{"compound": "tetragonal Pt₃NiCa₂Ge₄", "space_group": "P4̄m2, no. 115", "method": "DFT-r2SCAN", "states at Fermi level with spin-orbit coupling [per eV per atom]": 0.45}
{"compound": "monoclinic Zn₂NbHf₂", "space_group": "C2/m, no. 12", "method": "DFT-r2SCAN", "states at Fermi level with spin-orbit coupling [per eV per atom]": 0.69, "cohesive energy with spin-orbit coupling [eV/atom]": 4.36}
{"compound": "YSnS", "space_group": "P4/nmm", "method": "DFT-r2SCAN", "states at Fermi level with spin-orbit coupling [per eV per atom]": 0.36}
{"compound": "orthorhombic Pt₃Ni₃Hf₂", "space_group": "Pmmm, no. 47", "method": "DFT-r2SCAN", "states at Fermi level with spin-orbit coupling [per eV per atom]": 0.12, "cohesive energy with spin-orbit coupling [eV/atom]": 5.98}
{"compound": "tetragonal AuNb₂Ti", "space_group": "P4mm, no. 99", "method": "DFT-r2SCAN", "states at Fermi level with spin-orbit coupling [per eV per atom]": 0.92}
{"compound": "cubic SnGd₃O", "space_group": "Pm3̄m, no. 221", "method": "DFT-r2SCAN", "states at Fermi level with spin-orbit coupling [per eV per atom]": 0.60}
{"compound": "tetragonal AgPt₃Sr₂Ge₄", "space_group": "P4̄m2, no. 115", "method": "DFT-r2SCAN", "states at Fermi level with spin-orbit coupling [per eV per atom]": 0.41}
{"compound": "Fe6RhIr3", "space_group": "P21/m", "method": "DFT-r2SCAN", "states at Fermi level with spin-orbit coupling [per eV per atom]": 0.41, "cohesive energy with spin-orbit coupling [eV/atom]": 5.38}